- bare MgO(100), surface Mg atom (bonded to 5 O, and to Cl of the adsorbate; 0.1 Å above the adsorbate-free surface's top heavy atom; one of 4 alike) beside intact adsorbed ZrCl4, coverage 0.71 per nm²: PBEsol ΔSCF on r2SCAN+rVV10 geometries (remark: its lab check passed, but had no case like this; its calibration, in a metal, may not carry over; a bond of the surface opens) Mg 2p3/2 XPS peak position on a binding-energy scale zeroed at the adsorbate-free surface's vacuum level and calibrated with one measured line 53.88 eV